DFT results

At the DFT-r2SCAN level, YMnCoP2 [I-4m2] shows a bare intraband plasma frequency ħω_p of 3.84 eV, a lowest bare plasma energy over all polarisations of 3.29 eV, an energy of the lowest-lying plasmon of 19.29 eV, an opaque-surface solar absorptance α<sub>sol</sub> of 49 %, a visible transmittance T<sub>vis</sub> at a film thickness of 10 nm of 31 % and an energy width ΔE of the hyperbolic window of 0.00 eV. According to DFT-r2SCAN, the 119Sn Mössbauer spectrum of AgSnP14 [Pnma] has a tin isomer shift referenced to SnO<sub>2</sub> or CaSnO<sub>3</sub> of 2.96 mm/s, a nuclear quadrupole splitting of Sn of 1.40 mm/s, a tin electric field gradient (V<sub>zz</sub>) of -16.3 ×10²¹ V/m² and an electric field gradient asymmetry η at the tin nucleus of 0.46. According to r2SCAN + SOC, orthorhombic SrPb<sub>2</sub>CdF<sub>8</sub> [Pmmm] has a magnitude of the valence-band spin splitting of 0.00 meV, a spin-splitting parameter α of the valence band of 0.00 eV Å, a CB spin splitting of 0.00 meV and a conduction-band spin-splitting coefficient α of 0.00 eV Å. At the DFT-r2SCAN level, GdMg2 [Fd-3m] shows a shear modulus of elasticity of 23.5 GPa, an elastic modulus of 59.4 GPa, a Poisson's ratio σ of 0.27, a ρ<sub>calc</sub> of 4.30 g/cm³, a modulus of hydrostatic compression of 42.4 GPa and an A^U of 0.18.